Computed values

Calculations on a C atom (bonded to 2 H and 2 C; C-C 1.53 Å; one of 2 alike) of intact adsorbed HexSH on dried a-SiO₂ slab with a free OH coverage of 1.4 nm⁻² and strained Si exposed at the surface (coverage 0.69 per nm²) with PBEsol ΔSCF on r²SCAN+rVV10 geometries (remark: its lab check passed, but had no case like this; one small patch, and a learned potential made the glass; the surface is metastable, as it has a lower form) yield a C 1s core-level binding energy (CLBE, from the surface's pre-adsorption vacuum level, aligned to one measured peak) of 290.78 eV.
Calculations on gaseous aniline with ωB97M-V//ωB97X-D3(BJ) yield an energy of the optimised cation relative to the vertically ionised molecule of -0.36 eV.
With scalar-relativistic Hartree-Fock, we obtain for a pair of neutral Fe and Os atoms in vacuum (lowest electronic state found, head-on collision, by centre-of-mass energy) (remark: not checked against measurements; lacks spin-orbit coupling, which matters here) a distance of closest approach at 3 eV of 1.937 Å, a distance of closest approach at 10 eV of 1.655 Å, a distance of closest approach at 30 eV of 1.335 Å and a distance of closest approach at 100 eV of 1.067 Å.
With DFT-PBEsol, we obtain for Al substituting for Ti in a TiN(001)/monoclinic HfO₂(010)/TiN(001) stack (in the electrode's outer plane at interface 1, at a site bonded to 5 N + 1 O, 9.4×10¹³ per cm²) (remark: one site in one model; only its sign was checked against measurements) an electron barrier shift (positive for an increase in effective work function) of -0.01 eV.